Simulation summary

HSE06 run on Cu2GeTeS2 [Imm2] finished: calculated energy gap = 1.01 eV
PBE0 run on FeAl31O48 [R3] finished: mean atomic volume = 8.5 A^3/atom
r2SCAN+D4 run on TbBiTe3 [R3m] finished: formation energy per atom = -0.96 eV/atom
r²SCAN run on Sr2Ag2Al [Immm], (110) surface finished: vacuum work function = 2.34 eV
PET-OMATPES scaled to r2SCAN, in a cluster expansion on structures that the potential relaxed and DFT didn't run on Zr2CoSi2 [C2/m], pair: Co Si finished: antisite fraction at 1000 K (MLIP cluster expansion scaled to DFT) = 0.0 %, ordering energy from an MLIP-based cluster expansion, scaled to DFT = 246 meV atom⁻¹
DD-r2SCANH with spin-orbit coupling run on stannite Cu2HgGeS4 [I-42m] finished: calculated energy gap = 0.87 eV; vs expt.: Cu2HgGeS4 (high-temperature orthorhombic, Pmn21): band gap = 1.6 eV
the study of a defect (r2SCAN, against HSE06's band edges, with one trapped carrier's self-interaction removed) run on ThK2Te3 [C2/m], I_Te center finished: ΔHf of the defect at EF = E_VBM + Eg/2 in its most favorable growth limit = -0.07 eV
r²SCAN run on NpRbO3 [Pm-3m] finished: formation energy per atom = -2.95 eV/atom
r²SCAN run on Zn31CaO16Se16 [C2], (2 0 -1) surface plane finished: E_surf = 0.66 J/m²
r²SCAN run on Ti11La24GeO60 [Pm] finished: formation energy per atom = -3.63 eV/atom
r2SCAN+rVV10 run on Au3Rh3Sc2 [Pmmm] finished: formation energy per atom = -0.70 eV/atom
r²SCAN run on Al4CaSrO8 [Imm2], (1 1 0) surface plane finished: E_surf = 1.84 J/m²
r²SCAN run on Ga3Ir2Sr [P6/mmm] finished: formation energy per atom = -0.48 eV/atom
r²SCAN run on Cu4YSi2 [Cmmm] finished: formation energy per atom = -0.42 eV/atom
r²SCAN run on Ag2PtS [Cmcm] finished: net magnetization = 0.00 Bohr magnetons per atom
r2SCAN+rVV10 run on Ga2Ag2Te3S [C2] finished: net magnetization = 0.00 Bohr magnetons per atom
r²SCAN run on Rh3Ni4 [I4/mmm] finished: mean atomic volume = 12.2 A^3/atom
r²SCAN run on ZrSi2-type HfSi2 finished: crystal density = 8.03 g/cm3, energy above the convex hull of competing phases = 10 meV atom⁻¹, energy of cohesion = 5.79 eV/atom, total density of states (TDOS) at EF = 0.21 per eV per atom; vs expt.: density = 8.02 g/cm³
r²SCAN run on AlAcO3 [Pm-3m] finished: crystal density = 8.70 g/cm3, energy above the convex hull of competing phases = -112 meV atom⁻¹, energy of cohesion = 6.72 eV/atom
r²SCAN run on InCaSrN [Cmcm], neutral v_N center finished: change in net magnetic moment per vacancy = 0.00 μ_B
r2SCAN+rVV10 run on HgMgSi2P4 [I-4] finished: modulus of rigidity = 41 GPa, E-modulus = 105 GPa
r²SCAN run on CrK4O4 [P-1] finished: bulk modulus B0 = 41 GPa
PBE0 run on Ba7EuO16 [Cm] finished: crystal density = 5.79 g/cm3, energy above the convex hull of competing phases = 87 meV atom⁻¹
HSE06+TS (on r2SCAN+rVV10's structures) run on CoBiC3O3 [I41/amd], scheme: MBD-FI, parts: molecules finished: TS-corrected HSE06 lattice energy E_latt = 180.8 kJ mol⁻¹
r²SCAN run on Sc2GeTe4 [C2/m], (100) surface finished: E_surf = 0.11 J/m²
BEEF-vdW, on RPBE's structures run on Mo2VTi2 [I4/mmm], (1 1 0) surface plane, slab: large finished: E_ads(H) from BEEF-vdW = -0.83 eV
PBEsol run on Hf23GaN12 [Pmm2] finished: net magnetization = 0.00 Bohr magnetons per atom
r²SCAN run on RbNdW2O8 [C2/c] finished: formation energy per atom = -2.76 eV/atom
the study of doping limits (r2SCAN, against HSE06's band edges) run on MgKAs [P4/nmm] finished: CBM energy minus n-type Fermi-level pinning energy = -0.422 eV, p-type doping limit relative to the valence band maximum = -0.49 eV
r2SCAN+rVV10 run on In32RuAs7P24 [P1] (remark: the magnetic order is undecided) finished: net magnetization = 0.02 Bohr magnetons per atom
DD-RSH-CAM with spin-orbit coupling run on ZnBaS2 [Pnma] finished: calculated energy gap = 3.45 eV
r2SCAN+rVV10 run on CuHg2AlTe4 [I-4] finished: formation energy per atom = -0.28 eV/atom